## diamond-cubic Ge (Fd-3m), Al on Ge's site next to As on Ge's site, at the measured lattice, charge 0, C3v symmetry
hybrid DFT (HSE06) results
Al–Ge separation averaged over 3 neighbours of the defect's aluminum atom (64-site supercell, single-k-point sampling): 2.444 Å